Computed values

[DFT-r2SCAN] Ag2P2O7 (space group C2/m): volume = 12.7 Å³/atom